DFT results

r²SCAN+rVV10 run on SiGe8C7 [P3m1] finished: volume per atom = 13.7 Å^3/atom
OFR2 run on U2RhCd8 [P4/mmm] finished: electronic DOS in a window of about ±0.4 eV centered on the Fermi energy = 1.028 states/eV per atom
HSE03 run on Hf₂NbCr₃N₆ [No. 156] finished: calculated band gap = 0.00 eV
HSE06+BSE run on wolframite TaInO₄ finished: lowest direct exciton binding energy = 0.539 eV, energy of the first bright exciton = 5.011 eV, real part of the complex refractive index at 589 nm with excitonic effects = 2.234